Simulation summary

zinc tin oxide (Zn₂SnO₄) (Cmmm), (110) slab, 4.8 Å thick layer by GW (G0W0@r²SCAN) -> computed band-gap energy 4.45 eV
Ta3Pd (Pm-3n) by mBEEF -> computed band-gap energy 0.00 eV
intermetallic Ni₂AgCu₅ (Pmm2), (110) slab, 8.3 Å thick layer by DFT-HSE06 -> computed band-gap energy 0.00 eV
intermetallic Mo₂Ru₃Ni (P6̄m2), (112̄0) slab, 6.8 Å thick layer by DFT-r2SCAN -> computed band-gap energy 0.00 eV
cesium ytterbium iodide (CsYbI₃) (Pnma), (001) slab, 12.5 Å thick layer by HSEsol (remark: 4f levels left out) -> computed band-gap energy 4.61 eV
sodium tin bromide (NaSnBr₃) (Cmc2₁), 2D sheet, 2-layer by TASK -> computed band-gap energy 3.56 eV
CaPt3Al2 (P6/mmm) by TPSS -> computed band-gap energy 0.00 eV
BrCs₄F₂H (Pmmm) by HSEsol -> computed band-gap energy 4.17 eV
intermetallic Pt₄NiAl₂Co₃ (Amm2) by DFT-PBEsol -> computed band-gap energy 0.00 eV
SrPt2Zn4 (P42/mnm), (100) surface, 11.5 Å film by r²SCAN+SOC -> computed band-gap energy 0.00 eV
ordered In₀.₅Ga₀.₂₅Al₀.₂₅Te (C2), (100) slab, 17.6 Å thick layer by DFT-HSE06 -> computed band-gap energy 1.30 eV
ordered Hf₀.₅Ti₀.₅Zr₄In (C2/m) by DFT-HSE06 -> computed band-gap energy 0.00 eV
intermetallic FeIr₃Zn₂ (Cmmm), (010) slab, 19.0 Å thick layer by DFT-r2SCAN -> computed band-gap energy 0.00 eV
CHf₅N₄ (C2/m), (110) slab, 12.1 Å thick layer by DFT-HSE06 -> computed band-gap energy 0.00 eV
Ge₃La₂O₂Sc₄ (I4/mmm), (101) slab, 4.2 Å thick layer by r²SCAN+rVV10 -> computed band-gap energy 0.00 eV
Si3C (Cmcm), (001) surface, 10.0 Å film by MS-PBEl -> computed band-gap energy 0.00 eV